## RuNiAl6 (P-6m2), (11-20) surface, 4.2 Å film
r2SCAN results
work function: 4.38 eV

## GeSiTi2 (P2_1/m), neutral vacant Ti site (Va_Ti) (site 4 of 4), supercell of 32 atoms
PBE results
density of states within about 0.4 eV of the Fermi level: 0.491 states/eV per atom

## Hf2S6Ti (C2/m), nanosheet, 1L
r2SCAN+D3(BJ) results
mean electron effective mass: 0.56 m_e

## Fe3Pt, (111)-oriented film, t ≈ 8 Å, outermost Pt atoms replaced with Pd
PBEsol results
work function: 4.89 eV